Calculated properties

Formula; Symmetry; Case; Functional; Remark; Result
SnGe4SSe4; R3m, #160; -3% [0001] uniaxial strain, lateral dimensions fixed; SevenNet-l3i5 (machine-learned potential); -; lowest optical phonon frequency at Γ (imaginary shown as negative) 36.41 cm^-1
Sr3NiO4; R-3c, #167; -; DFT (r2SCAN); -; "maximum zone-centre phonon frequency ω_max of the modelled cell 638.5 cm^-1; largest local spin magnetic moment μ_spin 1.375 Bohr magnetons"
NaLiIn2Te4; I-4, #82; under +4.5% shear between [001] and [100]; DFT (r2SCAN); -; calculated E_gap 1.74 eV
silver metaborate (AgBO2); Cc, #9; -; DFT (LDA); doubtful: it includes the strain energy of another functional's geometry; enthalpy of formation -1.66 eV per atom
CsBi2F7; Cmmm, #65; uniaxial strain ε = -0.75% along [001]; DFT-PBEsol; -; atomic volume 19.4 A^3/atom
Te2Se; P63mc, #186; +3% [1-100] uniaxial strain, lateral dimensions fixed; GW (G0W0 from r²SCAN); -; calculated lowest direct bandgap 0.803 eV
Pb3S2Se; P4/mmm, #123; -; DFT-PBEsol; -; atomic volume 26.6 A^3/atom
tin sesquiselenide (Sn2Se3); P-3m1, #164; -; r²SCAN+rVV10; -; bulk elastic modulus 38 GPa
CdInGaSe2Te2; C2, #5; at 4 gigapascals; HISS; -; calculated E_gap 2.23 eV
Sc2CuRu; P4/mmm; -; DFT-PBEsol; -; atomic volume 16.2 A^3/atom
TaPd5; Cmmm, #65; biaxially strained by +1.6% in the (010) plane; hybrid DFT (HSE06); -; lowest optical phonon frequency at Γ (imaginary shown as negative) 80.78 cm^-1
WMo7; Cmmm; -; hybrid DFT (HSE06); -; density of states N(E) averaged over approximately E_F ± 0.2 eV 0.483 states/eV per atom